Simulation summary

compound, case, theory, remark, shortest bond length Ru-Ru [Å], longest bond length Ru-Ru [Å], bond length Ru-Cl (to the adsorbate) [Å], bond length Ru-Ti (to the adsorbate) [Å]
adsorbate-free Ru (0001) facet, "surface Ru atom (bonded to 9 Ru, and to Cl and Ti of the adsorbate; 0.1 Å above the adsorbate-free surface's top heavy atom; one of 2 alike) beside the adsorbed product of the step TiCl3* → TiCl2* + Cl* (earlier: TiCl4 dissociates at its bond to Cl), coverage = 0.99/nm2", r²SCAN+rVV10, the product may have lower forms, 2.61, 2.75, 2.51, 2.97